When CdISb [P2₁/m] is calculated with r2SCAN+rVV10 shifted to the HSE06 gap, the calculated onset above band gap is 0.42 eV, the onset of direct absorption at 10 per μm is 2.48 eV, the direct absorption at 589 nm is 3.4 per μm and the efficiency of an ideal solar cell 0.5 μm thick by direct absorption is 23.3 %.
We ran HSE06 hybrid DFT on ordered GaAs₀.₈₇₅P₀.₁₂₅ [F-43m] and found that its calculated band gap with spin-orbit coupling is 1.41 eV.